Calculated properties

r2SCAN+rVV10//rev-vdW-DF2 predicts that the elementary step CH₃CH(CH₃)OH* → CH₃C(CH₃)OH* + H* on CH₂CHCH₂-covered Ir(111) with 2.9 preadsorbed CH₂CHCH₂ per nm² (1.03 nm² surface supercell) (remark: the same calculation in rev-vdW-DF2 missed its lab check on clean surfaces' barriers; the layer rearranges into a higher form than its reference, and a lower one may exist) has an ETS − EIS, with the adsorbed reactant as initial state of 1.04 eV, a saddle-point energy with respect to the gaseous reactant of 0.32 eV and a transition-state destabilisation relative to the clean surface, both energies referenced to the gas (positive = less stable) of 0.55 eV.